First-principles data

crystal; system; method; remark; segregation energy from a substitutional site in bulk NiAl (negative if bound) [eV]
substitutional Ru on the Ni site at the Σ3 (111)[1-10] symmetric tilt grain boundary of CsCl-type NiAl; one Ni atom replaced by solute per 0.57 nm² of GB, 2.6 Å from the boundary plane; r2SCAN; not checked against measurements; -0.18